r²SCAN+SOC gives monoclinic CdAu₂Ag₆Zn₃ in C2/m (remark: doubtful: it includes the strain energy of another functional's geometry) a ΔH_mix relative to AuAg₂Zn (P4/mmm) and CdAg₂Zn (P4/mmm) of 3.167 meV atom⁻¹.